Simulation summary

r2SCAN+rVV10 predicts that orthorhombic Ag1 K1 Pa1 Te3 [Cmcm, #63] has a magnitude of the spin contribution to the protactinium magnetic moment in the presence of SOC of 0.99 μB.

r2SCAN gives Sr4Ce3NpN8 [R-3m] a magnitude of the spin contribution to the neptunium magnetic moment in the presence of SOC of 2.40 μB and a net spin magnetic moment including spin–orbit interaction of 2.82 μB per formula unit.